zinc-blende ZnS, V$_{\mathrm{S}}$–V$_{\mathrm{S}}$ pair, charge -2, atom: S with 4 Zn at 2.30 to 2.86 Å, 3.6 Å from the defect | PBEsol ΔSCF on r²SCAN geometries (remark: such values missed their lab check, which had only other elements) | core-level S 2p binding-energy shift (relative to the perfect crystal): -1.04 eV
elementary reaction cyclo[C(CH$_{3}$)N(CH$_{3}$)SiH$_{2}$N(CH$_{3}$)]_ads → cyclo[C(CH$_{3}$)N(CH$_{3}$)SiHN(CH$_{3}$)]_ads + H_ads over Ni/Si-terminated NiSi(010) (axis setting b < a < c) | rev-vdW-DF2 | Si-H distance in the transition state (breaking bond): 2.51 Å | magnitude of the transition state's imaginary frequency (rigid slab): 241 cm-1 | net Bader charge on the adsorbate in the transition state: -1.01 e | zero-point correction to the forward barrier: -0.07 eV
aqueous conversion of [AsO(C2H3O2)2(OH)2]⁻ (trigonal bipyramidal, singlet, ligand bound by 2 carboxyl O) to [AsO2(C2H3O2)2]⁻ (tetrahedral, singlet, ligand bound by 2 carboxyl O), balanced by liquid water; ligand, in any protonation state: acetate | ωB97M-V/SMD//B3LYP-D4 with no outer waters (remark: not checked against measurements) | standard Gibbs energy change at 25 °C: 10.2 kJ/mol
a Si vacancy near the interface of HfO2/SiO2 on Si(110), 4.4 Å into the Si from interface 1, the upper (110) face of Si against SiO2, at a site bonded to 4 Si | HSE (remark: one site in one model; this method missed its lab check) | isotropic Si-29 hyperfine coupling of the atom with the most spin (charge state -1): -308.6 MHz
interstitial hydrogen in amorphous indium silicon zinc oxide (In:Si:Zn = 3:1:2), mean over samples | HSE06 (relaxed in HSE06) (remark: a learned potential made the glass; not checked against measurements; the RPA puts such levels lower in energy) | transition level below conduction band (+1/-1, between each charge's most stable site, counting only the hydride at -1): -0.70 eV
InAs [F-43m], in uniaxial strain normal to (100), lateral lattice held | r²SCAN (remark: on a k-mesh that may miss the band edges) | calculated band gap (at 33% tensile strain): 0.00 eV | calculated band gap (at 36% tensile strain): 0.00 eV | calculated band gap (at 39% tensile strain): 0.00 eV | calculated band gap (at 42% tensile strain): 0.00 eV | calculated band gap (at 45% tensile strain): 0.00 eV
(101) face of α-cristobalite SiO$_{2}$ with 4.9 OCH$_{3}$ per square nanometre, recoil ejection of SiO(CH3) from the surface, kick along the outward normal to the group SiO(CH3) as a whole, which has 3 Si-O bonds to the surface and whose Si lies 3.33 Å below the highest atom, 1.63 nm² cell at 0 K | r²SCAN (remark: not checked against measurements) | frozen-atom removal energy (to take neutral SiO(CH3) far away with every atom frozen): 15.98 eV
the reaction CH3C(CH3)O* → CH3C(CH2)O* + H* on W(110) | rev-vdW-DF2 (remark: this method missed its lab check) | activation barrier from the adsorbed reactant: 0.46 eV | energy of the transition state relative to the gas-phase reactant: -1.50 eV
otherwise adsorbate-free AlN(10-10) surface, reaction H2O(g) + H* → OH* + H2(g) (exchange with a surface group; the molecule's H atom bonds to the surface group's H atom, and the rest of the molecule stays on the surface) at a surface Al atom, 1.23 nm² cell | RPBE//r²SCAN+rVV10 (remark: not checked against measurements) | activation barrier (from the adsorbed state): 0.49 eV | transition-state energy (relative to the separated reactants): -0.53 eV | reverse barrier (from the adsorbed products): 0.43 eV
the transition state of the gas-phase protolysis SiClI3 + HI → SiI4 + HCl, singlet path | ωB97X-D3(BJ) | Si-Cl distance (breaking bond): 2.32 Å | Si-Cl Mayer bond order (breaking bond): 0.70 | H-I distance (breaking bond): 2.04 Å | H-I Mayer bond order (breaking bond): 0.33 | Si-I distance (forming bond): 2.75 Å | Si-I Mayer bond order (forming bond): 0.71
alpha-quartz GeO$_{2}$, N$_{\mathrm{O}}$, net spin 1 μB at charge 0 and 0 μB at charge -1 | HISS (remark: such barriers missed their lab check, and real ones can be far lower) | classical capture barrier from the configuration-coordinate curves (electron capture at charge 0): 0.36 eV | Marcus capture barrier (electron capture at charge 0): 0.37 eV | classical capture barrier from the configuration-coordinate curves (hole capture at charge -1): 2.38 eV | Marcus capture barrier (hole capture at charge -1): 2.06 eV
diamond cubic Si, Bi$_{\mathrm{Si}}$–C$_{\mathrm{Si}}$ pair, charge 0, spin 1/2, about C3v symmetry, nucleus: Bi with 1 C at 2.60 Å and 3 Si at 2.65 Å, part of the defect, 2.6 Å from the atom with the most spin | DD-PBE0 on HSE06 geometries | net spin on the atom (in its Voronoi cell): 0.080 electrons
the reaction Ru(C2H5)Cp(CO)* → Ru(C2H5)(CO)* + (Cp)* on Ru(10-15) | harmonic transition-state theory on rev-vdW-DF2 (remark: this method missed its lab check on barriers; an adsorbate's ring lies on the surface, and has nearly left its metal; the barrier may be too low, as DFT didn't follow the whole path; the barrier may be far too high, as the path may not begin at the reactant's lowest pose) | log10 of the forward rate constant in s⁻¹ (200 °C): 7.9 | log10 of the forward rate constant in s⁻¹ (300 °C): 8.8 | log10 of the forward rate constant in s⁻¹ (400 °C): 9.4
a free-standing (111) film of 5 cation layers cut from cubic (Fm-3m) ZrO2, with 1 HF taken up on each face per 45 Å² cell | one-shot HSE06 on r²SCAN+rVV10 orbitals and geometries (remark: not checked against measurements; the film left that phase as it relaxed, and what it became depends on the search; sensitive to the arrangement of H; the k-mesh can miss a band edge) | ionisation energy (mean of both faces): 8.26 eV | electron affinity (mean of both faces): 2.46 eV | calculated band gap (counting any surface states): 5.81 eV
ordered In$_{0.125}$Al$_{0.875}$N [Cm], Pd$_{\mathrm{i}}$, an ordered alloy | HSE (remark: a lower state may be missing; less sure for a partly filled d or f shell; the host's gap may be too narrow; this method missed its lab check) | transition level above valence band (+2/+1): 1.08 eV | transition level below conduction band (+2/+1): 3.46 eV | transition level above valence band (+1/0): 1.55 eV | transition level below conduction band (+1/0): 2.99 eV
polar o-Hf$_{0.5}$Zr$_{0.5}$O$_{2}$ co-doped with cation-site Sc (3.12%) and anion-site F (1.56%), stress-free, one quasi-random Zr16Hf15ScO63F cell, uniform polarization reversal through the tetragonal structure | r²SCAN+rVV10 | mean travel of the anions relative to the cations: 0.570 Å | effective charge of an anion over its travel: -1.92 e